First-principles data

With DFT (r2SCAN), we obtain for a (010)-oriented surface of Al2AsSb (Pmc2_1) (14.4 Å film) a surface energy of 0.62 J/m2.

Calculations on a (001)-oriented surface of Ga2V2Nb (C2/m) (4.8 Å film) with PET-OMat-S (machine-learned potential) yield a surface energy of 2.21 J/m2.